DFT results

Task: estimate the HSE06 result for MgZrN2 in Pnma.
Answer: calculated minimum vertical band gap 2.509 eV

Q: What does PBEsol give for Ni3Cu2Ga in C2/m?
A: The a is 6.797 angstrom, the b-axis length is 4.018 angstrom, the length of lattice vector c is 4.876 angstrom, the ρ_calc is 9.305 g/cm3, the average nearest-neighbor distance is 2.416 angstrom and the mean bond length at the Ga site for 8-fold coordination is 2.427 angstrom.

Q: What does SOGGA11 give for Sc3CoRh2Pt6 in C2/m?
A: The average DOS within approximately ±0.4 eV of the Fermi level is 0.918 states/eV per atom, the spin polarisation of the electronic states near the Fermi level is -20.40 %, the largest local magnetic moment (spin contribution) is 1.570 μB and the alloy formation enthalpy from the P4/mmm parent compounds ScRhPt2 and ScCoPt2 is 2.707 meV per atom.

Q: What does r2SCAN give for CoTiRhSe4 in Cm?
A: The largest local magnetic moment (spin contribution) is 1.752 μB.

Q: What does r2SCAN-L give for germanium-site antimony (Sb_Ge) in Ti4Co7Ge6 in Im-3m (dopant: Sb, 16.7%)?
A: The average DOS within approximately ±0.4 eV of the Fermi level is 0.901 states/eV per atom.

Task: estimate the r2SCAN result for SrZn3Ga9 in P-1.
Answer: average DOS within approximately ±0.4 eV of the Fermi level 0.318 states/eV per atom

Task: estimate the PBEsol result for the (001) surface of CdGa2SnO6 in C2/c (11.1 Å film).
Answer: surface energy per unit area 1.1 J/m²

Task: estimate the r2SCAN result for the (010) surface of NbWMo2 in Immm (9.0 Å film).
Answer: E_vac − E_F 4.6 eV

Q: What does r2SCAN give for a (110)-oriented ZrPtPdIn surface in F-43m (4.6 Å thick film)?
A: The surface energy per unit area is 1.4 J/m².

Q: What does BEEF-vdW give for lanthanum-site hafnium (Hf_La) in LaPdZn in P31m (substitution level 1/9) (remark: doubtful: it includes the strain energy of another functional's geometry)?
A: The substitutional energy is 1.2 eV.

Q: What does HSE06 give for niobium-site tellurium (Te_Nb) in tetragonal YNbO4 (dopant: Te, 10%)?
A: The a is 5.195 angstrom, the length of lattice vector c is 11.00 angstrom, the ⟨d_NN⟩ (dopant site, 4-fold coordination) is 1.938 angstrom and the relative variation of the volume per atom is 0.486 %.

Task: estimate the r2SCAN result for a (110)-oriented Ti4TaFe5 surface in P4/mmm (6.2 Å thick film) (remark: doubtful).
Answer: magnetic moment per atom 0.4 μB per atom

Task: estimate the HSE06 result for a (001)-oriented ZrTa4C5 surface in I4/mmm (11.2 Å thick film).
Answer: calculated VBM–CBM gap 0.0 eV

Task: estimate the PBEsol result for Ba2Ag in P-3m1.
Answer: E_form -0.1 eV per atom

Task: estimate the PBEsol result for the (100) surface of EuGa4 in I4/mmm (6.5 Å film).
Answer: magnetic moment per atom 1.4 μB per atom

Q: What does optB88-vdW give for neutral interstitial antimony (Sb_i) in B1 USb (Sb-rich case, periodic cell with 32 atoms) (remark: doubtful: it includes the strain energy of another functional's geometry)?
A: The energy of formation is 2.5 eV.